DFT results

## molybdenum (Im$\bar{3}$m), (100) cleavage with Hf replacing Mo atoms at the fracture plane, 2.52 Hf atoms/nm² (1 per 4 primitive surface cells), charge-neutral supercell, cleaved between atomic layers 1.58 Å apart
r2SCAN results
remark: this method missed its lab check; r2SCAN probably overstates the clean faces' magnetism
change in relaxed ideal work of fracture per Hf atom (energy at the new surface minus that in the bulk, negative if embrittling): -0.63 eV
relative change in relaxed work of separation with respect to the pure crystal: -3.7 %